r2SCAN meta-GGA predicts that wurtzite magnesium selenide (space group P6₃mc) (-2.25% axial strain along [11-20] at fixed cross-section) has a m_e* of 0.22 m0. rev-vdW-DF2 gives ordered W₀.₂₅Mo₀.₇₅S₀.₅Te₁.₅ (space group Imm2) a m_e* of 0.67 m0. HSE06+D3(BJ) gives C₁₂H₁₂N₂Te₂ (space group P-1) (+3% axial strain along [001] at fixed cross-section) a m_e* of 1.11 m0. r2SCAN meta-GGA predicts that K₂Ga₂As₃ (space group P2₁/c) ([100] axis strained uniaxially by +2.25%) has a m_e* of 0.19 m0. DFT (PBEsol) gives BiNbO4 (space group Cmc21) (-0.75% biaxial strain in the (001) plane) (remark: doubtful) a m_e* of 0.75 m0. TASK predicts that ordered BiSb₂O₄Br₀.₅Cl₀.₅ (space group I4/mmm) has a m_e* of 0.32 m0. SCAN predicts that TiCoP (space group F-43m) has a m_e* of 2.58 m0. HSE06+D3(BJ) gives BiAs7S12 (space group Pm) a m_e* of 0.36 m0. r2SCAN meta-GGA predicts that MgIn₂SiN₄ (space group I-42m) ((001)-plane biaxial strain: +0.8%) has a m_e* of 0.20 m0. r2SCAN+rVV10 gives naphthalene (C₁₀H₈) (under 0.5 GPa) a m_e* of 2.94 m0. rev-vdW-DF2 gives ScBi₃Sb₂Te₉ (space group P3m1) a m_e* of 0.20 m0. mTASK gives ZnHfO3 (space group R3c) a m_e* of 0.44 m0. rev-vdW-DF2 predicts that GeIBr₂ (space group C2/m) (under 2 GPa) has a m_e* of 0.65 m0. DFT (PBEsol) predicts that BaSrCdP2 (space group Cmc21) (remark: doubtful) has a m_e* of 0.18 m0. TM gives C₇H₈N₄S (space group P2₁) (under 2 GPa) a m_e* of 5.72 m0. r2SCAN meta-GGA predicts that PbScAuSe₃ (space group P2₁/m) has a m_e* of 0.28 m0. rMS-RPBEl predicts that PbTi₂SiO₆ (space group Fm-3m) (under 8 GPa) has a m_e* of 0.28 m0. r2SCAN meta-GGA gives SrCaOsH6 (space group F-43m) a m_e* of 0.73 m0. r2SCAN+D3(BJ) gives C4H8N2O4 (space group C2/m) (+3.6% shear strain between [100] and [010]) (remark: doubtful) a m_e* of 1.81 m0. DFT-LDA predicts that caesium fluoride (space group Fm-3m) (lattice parameters set to TlF values) has a m_e* of 0.48 m0. GLLB-SC gives Cs₄RbCuSb₂ (space group R-3m) a m_e* of 0.26 m0. rev-vdW-DF2 predicts that GaB₃N₄ (space group Imm2) (under 4 GPa) has a m_e* of 0.43 m0. SCAN predicts that BaGa2Se4 (space group Cccm) (+0.75% biaxial strain in the (010) plane) has a m_e* of 0.39 m0. GLLB-SC predicts that ordered In₀.₅Al₀.₅P₀.₅As₀.₅ (space group Pmm2) (under 6 GPa) has a m_e* of 0.31 m0. TASK predicts that Sr₂BiI (space group R-3m) has a m_e* of 0.41 m0. LDA+U predicts that cesium uranyl tetrachloride (space group C2/m) ((001)-plane biaxial strain: +1.5%) (remark: doubtful) has a m_e* of 8.35 m0. HSE06+D3 predicts that RuN3O3Br (space group P63mc) (on the lattice of FeN3O3Br) (remark: doubtful) has a m_e* of 9.28 m0. Experiment gives MoS2 (P63/mmc) an electron mass of 0.85 m_e (approximate, electron-doped surface layer, density of order 1e13 cm-2, ARPES). r2SCAN+rVV10 gives rhombohedral molybdenum(IV) sulfide a m_e* of 0.62 m0. r2SCAN meta-GGA gives Ca2Al2O5 (space group Ima2) (at 4 GPa) a m_e* of 0.50 m0. Experimentally, SiO2 (amorphous) has an electron mass of 0.5 m_e (film, tunnelling effective mass, thermally grown thin oxide, Fowler-Nordheim tunnelling). DFT (PBEsol) gives coesite (silicon(IV) oxide) (space group C2/c) ((010)-plane biaxial strain: +1.6%) a m_e* of 0.47 m0. rev-vdW-DF2 predicts that C₆H₁₄F₂N₂O₁₀Sn₂ (space group P-1) (under 1 GPa) (remark: doubtful) has a m_e* of 3.07 m0. HSE06 hybrid DFT gives NaSc₂AsO₆ (space group R3) a m_e* of 0.78 m0.